Calculated properties

adsorbate-free Si(001)-(2x1), band of the C-H stretch of CH bonded to three Si (one mode per cell) at the reacting site after the step AsH3(g) → AsH2* + H* (at the two atoms of one dimer (bare Si and bare C)), cell area 2.4 nm² by DFT (PBEsol) (remark: not checked against measurements; the product may have lower forms; rough, from few k-points) => IR band intensity per simulation cell (sum over both field directions parallel to the surface) 9.5 km/mol
MgO (Fm-3m), recoiling Mg atom, bonded to 6 O, 184-atom cell at 0 K, kicked along [-1 -0.88 -0.23], 42° from pointing at a bonded neighbour, on a line that passes 0.6 Å from the Mg atom 2.9 Å ahead by r²SCAN molecular dynamics => highest kinetic energy reached by any atom except the primary knock-on atom after a recoil of 11.9 eV 1.9 eV, highest kinetic energy reached by any atom except the primary knock-on atom after a recoil of 14.3 eV 2.6 eV, highest kinetic energy reached by any atom except the primary knock-on atom after a recoil of 17.2 eV 3.6 eV, highest kinetic energy reached by any atom except the primary knock-on atom after a recoil of 20.6 eV 4.9 eV, highest kinetic energy reached by any atom except the primary knock-on atom after a recoil of 24.8 eV 6.7 eV, highest kinetic energy reached by any atom except the primary knock-on atom after a recoil of 29.7 eV 9.2 eV
gaseous FeCp(CO), name: carbonyl(cyclopentadienyl)iron by G0W0@ωB97X-D3(BJ)//ωB97X-D3(BJ) (remark: not checked against measurements) => binding energy of occupied level 1 counted down from the HOMO, degenerate levels counted once 7.3 eV, binding energy of occupied level 2 counted down from the HOMO, degenerate levels counted once 7.3 eV, binding energy of occupied level 3 counted down from the HOMO, degenerate levels counted once 7.7 eV, binding energy of occupied level 4 counted down from the HOMO, degenerate levels counted once 7.9 eV, binding energy of occupied level 5 counted down from the HOMO, degenerate levels counted once 8.9 eV, binding energy of occupied level 6 counted down from the HOMO, degenerate levels counted once 8.9 eV
4H-SiC (P6₃mc, No. 186), vanadium substituting for silicon adjacent to aluminum substituting for silicon, lowest-energy structure taken separately for each charge by HSE06 hybrid DFT (remark: not checked against measurements) => defect relaxation volume for q = 0 5.3 Å3, slope of the defect formation energy versus biaxial strain in the (001) plane (tensile positive) for charge state 0 -175 meV/%, minimum ∂E_form/∂ε over orientations, uniaxial tension along [100] with lateral relaxation, charge state 0 -74 meV/%, dE_f/dε for uniaxial stress ∥ [100] (ε > 0 in tension, q = 0, max. over orientations) -66 meV/%
Be-doped GaAlAs₂ (P-4m2, 3.12% of Ga sites substituted, 3.4×10²⁰ cm⁻³), chemically ordered alloy, periodic neutral impurities, r2SCAN lattice of the undoped host, spin-orbit coupling neglected by r2SCAN meta-GGA (remark: the same calculation in HSE06 missed its lab check) => calculated band gap change of the undoped host at the same hole concentration in a jellium background 0.007 eV, shift of the absorption edge to higher energy in the dopant-free host with the same number of holes in jellium 0.173 eV, hole optical mass in the jellium-doped pure host at equal carrier density 0.469 m_0, ħω_p (unscreened, undoped host with jellium background, equal hole density) 1.00 eV
In₂O₃ glass, reaction In-O + H2S → In-SH + H-O of one molecule with one In-O bond, one representative bond of length 2.1 Å between the attacked In (bound to 5 O) and the departing O (bound to 4 In, at 99°, 106° and 126° to the bond) by PBE0-D3(BJ) on r²SCAN+rVV10 geometries (remark: barely checked against measurements; a learned potential made the glass; other bonds change too; probably about 0.2 eV too low, to judge by coupled cluster on molecules; the search is unsure in glasses with a metal; includes a lasting rearrangement of the glass) => energy of the transition state with respect to the separated reactants (free molecule and glass) 3.67 eV
dissociation of adsorbed Si₃H₈ into adsorbed SiH₃SiHSiH₃ and adsorbed H on the Si-terminated (011) surface of IrSi (b < a < c setting) precovered with 5.1 F per nm², surface cell area 1.57 nm² by optB88-vdW//rev-vdW-DF2 (remark: the same calculation in rev-vdW-DF2 missed its lab check on clean surfaces' barriers; a bond is so stretched that an adsorbate may be little more than its pieces; an adsorbed state may be short-lived; the saddle is mainly another motion than the bond's breaking) => reverse barrier height, Eb,rev, from products at infinite separation on the surface 1.52 eV
the reaction SiHCl3* → SiHCl2* + Cl* on Si-terminated TaSi2(10-12) precovered with 17.7 Ta per nm², 1.53 nm² cell by rev-vdW-DF2 (remark: this method missed its lab check on clean surfaces' barriers; the layer has a lower arrangement that the search missed; the saddle is mainly another motion than the bond's breaking; the clean surface's value is doubtful; further bonds break past the saddle; it binds differently on the clean surface) => ΔΔE_TS (covered − clean, each vs. gas phase) -0.95 eV